Computed values

* Fe3LaBa2O9 in P-3m1: r²SCAN E_f -2.42 eV/atom
* Sr5Lu8O17 in C2/m: r2SCANh E_f -3.58 eV/atom
* GaY2LaO6 in Cmc21: r2SCANh E_f -3.43 eV/atom
* lanthanum oxycyanamide in C2/m: r²SCAN E_f -2.27 eV/atom
* Nb6Co4Al3 in C2/m: r²SCAN E_f -0.29 eV/atom
* Li8ON2 in R-3m: HSE E_f -0.77 eV/atom
* GaCdLiF6 in P-31c: r²SCAN E_f -2.85 eV/atom
* FeCuLiF6 in Pc: r2SCAN+U E_f -2.49 eV/atom
* RhCo2TaH in P4/mmm: r²SCAN E_f -0.21 eV/atom
* caesium metaperiodate in I41/a: r²SCAN E_f -0.75 eV/atom
* Nd4O4Se3 in Amm2: r2SCAN+rVV10 E_f -3.06 eV/atom
* Cr2MnO7 in C2: r2SCAN+U E_f -1.75 eV/atom
* FeBe5 in F-43m, no spin: GGA-PBE E_f -0.07 eV/atom
* 27R-carborundum: r²SCAN E_f -0.30 eV/atom; vs experiment: SiC (cubic, beta, F-43m): formation enthalpy -65.3 kJ/mol (298.15 K)
* ZnBa2O2Te in P4/mmm: r2SCAN+rVV10 E_f -2.18 eV/atom
* Fe2Na3O6 in C2/m: r²SCAN E_f -1.57 eV/atom
* Fe4GeN5 in P1: r²SCAN E_f -0.10 eV/atom
* CuMn3K2P3 in Ama2: r²SCAN E_f -0.56 eV/atom
* IrNdGe in Pnma: GGA-PBE E_f -0.81 eV/atom
* HfZnN2 in P63mc: r²SCAN E_f -1.17 eV/atom
* La2Sr3Sb3 in P63/mcm: GGA-PBE E_f -0.96 eV/atom
* CuSO4·H2O in P-1: GGA-PBE E_f -1.04 eV/atom; vs experiment: formation enthalpy -1084 kJ/mol for CuSO4(H2O) (298.15 K)
* Zr2PTe2 in P-3m1: r2SCAN+rVV10 E_f -1.28 eV/atom
* mercury difluoride in Fm-3m: HSE E_f -1.49 eV/atom; vs experiment: formation enthalpy -422.6 kJ/mol (cubic, 298 K)